DFT results

GeWSiN₄ (R3m), point defect C_N / the study of a defect (r²SCAN+rVV10, against HSE06's band edges) / ΔE_f of the defect at midgap under optimal growth conditions for its formation: 1.54 eV
Cu₂MgSiTe₄ (Pmn2₁), point defect Hᵢ / the study of a defect (r²SCAN+rVV10, against HSE06's band edges) / ΔE_f of the defect at midgap under optimal growth conditions for its formation: 0.96 eV
ZnInSnN3 (Cc), O on N's site / the study of a defect (r²SCAN+rVV10, against HSE06's band edges) / ΔE_f of the defect at midgap under optimal growth conditions for its formation: -0.65 eV
YZnAsS (P3m1), interstitial H / the study of a defect (r²SCAN, against HSE06's band edges) / ΔE_f of the defect at midgap under optimal growth conditions for its formation: 1.68 eV